[HSE06] Ba3Mn2O7 [Imm2]: calculated electronic band gap = 1.28 eV
[r2SCAN-L] inverse perovskite Sc3InN, at 3 GPa: calculated electronic band gap = 0.00 eV
[LDA] Ba4SbAsBr2 [No. 119]: calculated electronic band gap = 0.53 eV
[revTPSS] SnSc2Se2Te2 [No. 5], atomic ordering with Imm2 symmetry: calculated electronic band gap = 0.28 eV
[GLLB-SC] C4H15B11Br6Si [No. 2]: calculated electronic band gap = 6.08 eV
[CAM-B3LYP] NaMg2AlSeS3 [No. 8], ε_biax = -1% in the (010) plane: calculated electronic band gap = 6.99 eV
[HSE06] MgTiIrGa [No. 216]: calculated electronic band gap = 1.65 eV
[TASK] Ba2SbSiAs [No. 11]: calculated electronic band gap = 0.00 eV
[SCAN] CaTaNO2 [No. 123]: calculated electronic band gap = 0.78 eV [observed: CaTaNO2 (Pnma): optical gap = 2.48 eV (powder, 298 K, approximate absorption onset, UV-Vis reflectance)]
[HSE06] Mo3Se4 [No. 166] (remark: not the ground state): calculated electronic band gap = 0.00 eV [observed: Mo3Se4 (Chevrel phase, R-3): band gap = 0 eV (a metal, no gap)]
[r2SCAN+D3(BJ)] InGa2TeSe2 [No. 156], ε_biax = +2% in the (0001) plane: calculated electronic band gap = 0.20 eV
[evGW@r2SCAN] CaS2C2O6F6 [No. 148], ε_biax = +2.4% in the (0001) plane: calculated electronic band gap = 11.22 eV
[DD-r2SCANH] Ca4Bi2O [No. 139], shear strain of +1.2% between the [001] and [100] directions: calculated electronic band gap = 1.62 eV
[LDA] ordered PbSn0.5Si0.5As2 [No. 82], lattice fixed to that of Pb2SnSiP4 (remark: doubtful: the gap is so narrow that the bands may be crossed or inverted): calculated electronic band gap = 0.02 eV
[HSE06] In2TiF6 [No. 164], +2.4% [1-100] uniaxial strain, lateral dimensions fixed: calculated electronic band gap = 3.67 eV
[HSE06+D3(BJ)] CrF5 [C2/m], on the lattice of MoF5: calculated electronic band gap = 2.97 eV